Simulation summary

tetragonal Ca₂MgMn₂O₇ [I4/mmm]
functional: PBE+U
cell parameter a: 3.736 angstrom
unit cell dimension c: 19.23 angstrom

orthorhombic HfMoO₅ [Pmn2₁], under 6 GPa
functional: DFT-PBEsol
cell parameter a: 3.781 angstrom
unit-cell parameter b: 3.870 angstrom
unit cell dimension c: 12.99 angstrom
crystallographic density Dx: 6.192 g/cm³
average nearest-neighbour interatomic distance: 1.866 angstrom
shortest O–neighbor distance in the first coordination shell: 1.729 angstrom